tetragonal ruthenium monoboride (I4_1md, no. 109) by HSE06 => volume 9.9 Å³/atom
rhombohedral CsO3RbSn2 (R-3m, no. 166), ε_biax = -2.4% in the (10-10) plane by PET-OMAD-S (machine-learned potential) => lowest optical phonon at the zone centre (negative if imaginary) 44.23 cm⁻¹
MgZnSe2 (P3m1) by MACE-MPA-0 (machine-learned potential) => volume 25.5 Å³/atom
monoclinic AlInS6Si2 (Cm, no. 8), uniaxial strain ∥ [100]: -1.2% by HSE06+D3(BJ) => lowest optical phonon at the zone centre (negative if imaginary) 61.46 cm⁻¹